r2SCAN molecular dynamics gives one impact of a neutral 50 eV Ar atom on clean Si0.5Ge0.5(100)-p(2×2) surface with buckled dimers (incident at 55° from the normal, on a line that passes 1.65 Å from Ge at the top and 1.99 Å from Ge 1.5 Å below the top, slab at 0 K, depths below the host's highest atom, negative above it) (remark: one trajectory, not a mean) a kinetic energy of the slab (at 26.7 fs) of 1.68 eV, a kinetic energy of the slab (at 31.1 fs) of 2.01 eV, a kinetic energy of the slab (at 42.9 fs) of 3.53 eV, a kinetic energy of the slab (at 50.1 fs) of 8.47 eV, a kinetic energy of the slab (at 75.9 fs) of 8.50 eV and a kinetic energy of the slab (at 96.2 fs) of 8.04 eV.
r2SCAN molecular dynamics predicts that one impact of a neutral 50 eV Ar atom on Si(100)-2×1 fully covered by Br-Si-Si-Br dimers (incident at 55° from the normal, on a line that passes 1.80 Å from Br 2.1 Å above the top and 1.84 Å from Br 2.1 Å above the top, slab at 0 K, depths below the host's highest atom, negative above it) (remark: one trajectory, not a mean) has a kinetic energy of the slab (at 0.8 fs) of 0.00 eV, a kinetic energy of the slab (at 5 fs) of 0.00 eV, a kinetic energy of the slab (at 9.2 fs) of 0.00 eV, a kinetic energy of the slab (at 13.4 fs) of 0.00 eV, a kinetic energy of the slab (at 17.6 fs) of 0.00 eV and a kinetic energy of the slab (at 21.8 fs) of 0.00 eV.
r2SCAN molecular dynamics predicts that one impact of a neutral 15 eV Ar atom on bare Ge(100), with buckled dimers (p(2×2)) (incident along the normal, on a line that passes 1.00 Å from Ge 1.6 Å below the top and 1.57 Å from Ge 3.0 Å below the top, slab at 0 K, depths below the host's highest atom, negative above it) (remark: one trajectory, not a mean) has a kinetic energy of the slab (at 252.5 fs) of 3.41 eV and a kinetic energy of the slab (at 546.5 fs) of 3.04 eV.
r2SCAN molecular dynamics gives one impact of a neutral 15 eV He atom on clean (100) surface of tungsten (incident along the normal, on a line that passes 1.86 Å from W at the top and 1.91 Å from W at the top, slab at 0 K, depths below the host's highest atom, negative above it) (remark: one trajectory, not a mean) a kinetic energy of the slab (at 253.9 fs) of 3.38 eV.